Simulation summary

r2SCAN gives La2Te2O7 in Fd-3m a net spin moment of 0.00 μB per atom.
G₀W₀@r2SCAN (with r2SCAN's spin-orbit coupling added) predicts that Lu₂MgSiO₆ in P2₁/c, #14 has a minimum vertical band gap from one-shot GW with spin-orbit coupling of 8.64 eV and a lowest direct bandgap relative to the fundamental bandgap (one-shot GW with spin-orbit interaction) of 0.11 eV.